## VNi(213) slab in I4₁/amd
r²SCAN results
specific surface energy: 2.5 J m-2

## chalcopyrite-type LiPN₂(101) slab
r²SCAN results
remark: may be polar
specific surface energy: 2.4 J m-2

## Ca₅Ge₃(112) slab in I4/mcm
r²SCAN results
specific surface energy: 0.8 J m-2

## Zr₇Pd₃(101̄0) slab in P6₃mc
r²SCAN results
specific surface energy: 1.6 J m-2

## HfIrCu(111) slab in Cmcm
r²SCAN results
specific surface energy: 2.1 J m-2

## Cs₂CdTe₂(110) slab in Ibam
r2SCAN+rVV10 results
specific surface energy: 0.2 J m-2

## La2Pd5Cu5 in Pmmm, (013) surface
r²SCAN results
specific surface energy: 1.5 J m-2

## Bi₂WO₆(110) slab in Aea2
r²SCAN results
specific surface energy: 0.7 J m-2

## half-Heusler LiGaSn in F-43m, (310) surface
r²SCAN results
specific surface energy: 0.9 J m-2

## CaLa₂Te₄(112) slab in I4̄2d
r2SCAN+rVV10 results
specific surface energy: 0.6 J m-2

## Ta₄Nb₄Ru(110) slab in I4/mmm
r²SCAN results
specific surface energy: 2.5 J m-2

## CuAuInAlTe4 in I-4, (101) surface
r2SCAN+rVV10 results
specific surface energy: 0.4 J m-2